Q: What does r2SCAN+rVV10 give for a C atom (in C8H24N4O3Ta; bonded to 2 H, N and O) of the adsorbed product of the step O-Ta(NMe2)4* + O3 → O-Ta(NMe2)3(NMeCH2-OOOH)* (earlier: Ta(NMe2)5 binds at O-H and loses NMe2 as HNMe2) on (101) surface of α-cristobalite SiO2 with a single-silanol density of 4.9 nm⁻² (coverage 0.61 × 10¹⁴ cm⁻²) (remark: the product may have lower forms)?
A: The r(C-H) is 1.09 Å, the r(C-N) is 1.43 Å, the r(C-O) is 1.47 Å and the Δz above the uppermost heavy atom of the adsorbate-free surface is 1.4 Å.